the reaction 4 CoAl(s) + CoH(PF3)4(g) → 4 AlF3(s) + Co2P(s) + 3 CoP(s) + 1/2 H2(g)
functional: r2SCAN+rVV10//rev-vdW-DF2
remark: this method missed its lab check, putting depositions too far uphill
electronic reaction energy: -21.14 eV
reaction free energy with each gas at 1 bar (200 °C): -19.89 eV
reaction free energy with each gas at 1 bar (300 °C): -19.63 eV
reaction free energy with each gas at 1 bar (400 °C): -19.37 eV

reaction RhH(PF3)4(g) + AlI3(g) + H2(g) → RhAl(s) + 4 PF3(g) + 3 HI(g)
functional: optB88-vdW//rev-vdW-DF2
remark: this method missed its lab check, putting depositions too far uphill
electronic reaction energy: 2.64 eV
reaction free energy with each gas at 1 bar (200 °C): -0.54 eV
reaction free energy with each gas at 1 bar (300 °C): -1.13 eV
reaction free energy with each gas at 1 bar (400 °C): -1.71 eV

reaction Mo(CH2CHCH2)Cp(CO)2(g) + 3/2 (CH3)2NNH2(g) → Mo(s) + 13/6 CH3CHCH2(g) + 3/2 CH3NCH2(g) + 3/2 HCN(g) + 2 CO(g)
functional: optB88-vdW//rev-vdW-DF2
remark: this method missed its lab check, putting depositions too far uphill
electronic reaction energy: 3.27 eV
reaction free energy with each gas at 1 bar (200 °C): -0.97 eV
reaction free energy with each gas at 1 bar (300 °C): -1.77 eV
reaction free energy with each gas at 1 bar (400 °C): -2.55 eV

the reaction Ru(CH2CHCHCH2)(PhEt)(g) + H2(g) → Ru(s) + PhEt(g) + 2 C2H4(g), PhEt: ethylbenzene
functional: r2SCAN+rVV10//rev-vdW-DF2
remark: this method missed its lab check, putting depositions too far uphill
electronic reaction energy: -0.80 eV
reaction free energy with each gas at 1 bar (200 °C): -1.75 eV
reaction free energy with each gas at 1 bar (300 °C): -1.97 eV
reaction free energy with each gas at 1 bar (400 °C): -2.18 eV

the reaction W(C6H6)2(g) + Si2H6(g) → WSi2(s) + 6 C2H2(g) + 3 H2(g)
functional: r2SCAN+rVV10//rev-vdW-DF2
remark: this method missed its lab check, putting depositions too far uphill
electronic reaction energy: 10.84 eV
reaction free energy with each gas at 1 bar (200 °C): 5.11 eV
reaction free energy with each gas at 1 bar (300 °C): 4.04 eV
reaction free energy with each gas at 1 bar (400 °C): 2.97 eV

reaction 12 Al(CH3)2Cl(g) + ScBr3(g) → Al3Sc(s) + 6 Al(CH3)Cl2(g) + 3 AlBr(g) + 18 CH3(g)
functional: r2SCAN+rVV10//rev-vdW-DF2
remark: this method missed its lab check, putting depositions too far uphill
electronic reaction energy: 35.14 eV
reaction free energy with each gas at 1 bar (200 °C): 24.97 eV
reaction free energy with each gas at 1 bar (300 °C): 23.20 eV
reaction free energy with each gas at 1 bar (400 °C): 21.44 eV

reaction 3 Rh(acac)3(g) + 4/3 Si3H8(g) → Rh3Si4(s) + 9 CH3CCH(g) + 63/8 CH2CO(g) + 9/4 CO2(g) + 16/3 H2(g) + 45/8 H2O(g), acac: acetylacetonate
functional: r2SCAN+rVV10//rev-vdW-DF2
remark: this method missed its lab check, putting depositions too far uphill
electronic reaction energy: 24.74 eV
reaction free energy with each gas at 1 bar (200 °C): 2.95 eV
reaction free energy with each gas at 1 bar (300 °C): -1.10 eV
reaction free energy with each gas at 1 bar (400 °C): -5.12 eV

reaction Ir(CH2CHCHCH2)Cp(g) + 47/2 O3(g) → Ir(s) + 9 CO2(g) + 47/2 O2(g) + 11/2 H2O(g)
functional: r2SCAN+rVV10//rev-vdW-DF2
remark: this method missed its lab check, putting depositions too far uphill
electronic reaction energy: -92.52 eV
reaction free energy with each gas at 1 bar (200 °C): -101.37 eV
reaction free energy with each gas at 1 bar (300 °C): -103.32 eV
reaction free energy with each gas at 1 bar (400 °C): -105.21 eV